DFT results

When the (001) surface of ZnTiO3 (P-1) (10.0 Å film) is calculated with TM (remark: doubtful: it includes the strain energy of another functional's geometry), the surface energy is 0.64 J/m2.

When the (010) face of monoclinic InSn3Bi (P2_1/m, no. 11) (film 6.0 angstroms in thickness) is calculated with DFT (PBEsol), the mean distance to the nearest neighbour is 3.085 Å, the distance between the film's outermost nuclei is 4.155 Å and the shortest distance between two atoms is 3.015 Å.

We ran DFT (PBEsol) on Al at the Si position (AlSi) in orthorhombic TaIrSi (Pnma, no. 62) (sublattice concentration 1/8) and found that its substitution energy is 0.97 eV.

We ran r2SCAN+D3(BJ)-ATM+SOC on Nb substituting for Ti in ZrTi2N (Cmmm) (1 in 18) and found that its density of states within about 0.4 eV of the Fermi level is 0.536 states/eV per atom.

We ran SCAN+rVV10 on Hf at the Ti position (HfTi) in tetragonal Ti4TaN4 (I4/m, no. 87) (sublattice concentration 1/16) (remark: doubtful: it includes the strain energy of another functional's geometry) and found that its substitution energy is 0.28 eV.

When Os at the Fe position (OsFe) in tetragonal FeCo4Ga3 (P4/mmm, no. 123) (sublattice concentration 1/4) is calculated with r2SCAN+rVV10 (remark: doubtful: it includes the strain energy of another functional's geometry), the substitution energy is 1.18 eV.

When the (010) surface of Sr5CaO6 (C2/m) (10.8 Å film) is calculated with DFT (PBEsol), the electron affinity is 1.18 eV.

When Ge at the In position (GeIn) (next to 2 As, 1 P and 1 Sb) in orthorhombic In8PAs6Sb (Fmm2, no. 42) (sublattice concentration 1/16) is calculated with PET-OMAD-S (machine-learned potential), the substitution energy is 0.59 eV.

We ran HSE06 hybrid DFT on rhombohedral Zr2InN (R-3m, no. 166) and found that its calculated band gap is 0.00 eV.

When the (11-20) face of rhombohedral Ti3AgTe6 (R-3, no. 148) (film 13.1 angstroms in thickness) is calculated with DFT (PBEsol), the work function is 5.03 eV.

We ran PET-MAD-S 1.6 (machine-learned potential) on orthorhombic iridium monoboride (Pnma, no. 62) and found that its energy of formation is -0.30 eV/atom.

When a neutral C vacancy defect (VC) (site 2 of 4) in trigonal TaNb6MoC4 (P3m1, no. 156) (48 atoms/cell) is calculated with HSE06 hybrid DFT, the density of states within about 0.4 eV of the Fermi level is 0.350 states/eV per atom.

When a neutral H interstitial in Ag2PO4 (I4/mmm) (28-atom cell) is calculated with r2SCAN meta-GGA, the largest shift of a host atom is 1.919 Å.

We ran BLYP on a thin film exposing the (100) face of LaIrSn3 (film thickness ~10 Å, plane indexed on the ordered lattice, Cd replacing the outermost Sn atoms) and found that its density of states within about 0.2 eV of the Fermi level is 0.498 states/eV per atom.

We ran DFT-LDA on As at the O position (AsO) in a sheet of OsTlOCl4 (sublattice concentration 1/4) and found that its density of states within about 0.4 eV of the Fermi level is 0.519 states/eV per atom.

When the (100) face of orthorhombic Hf2TaNbGe2 (Immm, no. 71) (film 3.8 angstroms in thickness) is calculated with r2SCAN+SOC, the work function is 3.93 eV.

We ran mBEEF on Lu substituting for Ti (8-fold site) in Ti5Si3 (P63/mcm) (1 in 20) and found that its density of states within about 0.4 eV of the Fermi level is 0.659 states/eV per atom.

When rhombohedral HfZr3Cr2Mn6 (R3m, no. 160) is calculated with PBEsol+DMFT, the largest lasting moment of a d shell in the paramagnet is 0.761 μB, the largest instantaneous moment of a d shell is 2.169 μB and the mass enhancement of the quasiparticles is 1.700.

When the (001) face of tetragonal MgTaGe (P4/nmm, no. 129) (film 14.0 angstroms in thickness) is calculated with vdW-DF3-opt2, the work function is 4.13 eV.

When a 2D sheet of monoclinic WMoS3Se (Cm, no. 8) (3L) is calculated with HSE06+D3(BJ) (remark: doubtful), the ionization energy is 6.08 eV.

We ran PET-MAD-S 1.6 (machine-learned potential) on neutral Cd on the Mg site (CdMg) (site 3 of 3) in monoclinic Mg3CdZn2Te6 (Cm, no. 8) (supercell size: 36 atoms, reference: pure elements) and found that its defect formation energy is 0.99 eV.

When the (11-20) face of rhombohedral V3Ru4Zn (R-3m, no. 166) (film 8.4 angstroms in thickness) is calculated with DFT (PBEsol), the work function is 4.90 eV.

We ran DFT-LDA on the (100) face of tetragonal Na2MgSnSe4 (I-4, no. 82) (film 13.8 angstroms in thickness) and found that its ionization energy is 5.86 eV.

When CoSnPb (P4/mbm) is calculated with SevenNet-l3i5 (machine-learned potential), the energy of formation is 0.06 eV/atom.

When trigonal In5GaP4As2 (P3m1, no. 156) is calculated with r2SCAN0, the calculated widest gap near the Fermi level is 1.883 eV and the calculated gap between filled and empty levels is 1.883 eV.

We ran HSEsol on the (100) face of orthorhombic Mg2CdSe2Te (Cmc2_1, no. 36) (film 6.5 angstroms in thickness) and found that its calculated band gap is 3.20 eV.

We ran r2SCAN+D3(BJ)-ATM+SOC on a neutral Ti vacancy defect (VTi) (next to 4 Ge and 6 Si) in orthorhombic Ti3TaGe2Si6 (C222, no. 21) (supercell size: 48 atoms, reference: pure elements) and found that its defect formation energy is 3.71 eV.

When tetragonal HfWAg (P4/nmm, no. 129) is calculated with r2SCAN meta-GGA, the volume is 17.9 Å³/atom.

When B2S2O9 (C2) is calculated with r2SCAN+D4, the volume is 10.6 Å³/atom.

When the (010) face of monoclinic Cu2GeO3 (Cc, no. 9) (film 5.3 angstroms in thickness) is calculated with HSE06 hybrid DFT, the mean distance to the nearest neighbour is 1.750 Å, the distance between the film's outermost nuclei is 4.547 Å and the shortest distance between two atoms is 1.683 Å.

We ran r2SCAN+D3(BJ) on a neutral S vacancy defect (Va_S) in rhombohedral KVS2O8 (R-3, no. 148) (36 atoms/cell) (remark: doubtful) and found that its net spin moment of the cell is 0.000 μB and its largest spin moment on one atom is 1.516 μB.

We ran HSE06 hybrid DFT on a neutral Ti vacancy defect (VTi) (site 2 of 3) in trigonal titanium(III) sulfide (P-31c, no. 163) (40-atom host supercell, Ti-rich regime) (remark: doubtful: it includes the strain energy of another functional's geometry) and found that its defect formation energy is 2.54 eV.